Formula  System  Functional  Remark  min. d(F–Ga), adsorbate F to surface Ga [Å]  min. d(W–F), adsorbate W to surface F [Å]  Largest Δr(W–F) upon adsorption [Å]
WF6 adsorbed on fluorinated β-Ga2O3(010) with 2.9 terminal and 8.7 bridging F per nm²  intact molecule, surface coverage 0.73 nm^-2  r2SCAN+rVV10  the surface is metastable, as it has a lower form  2.00  2.02  0.185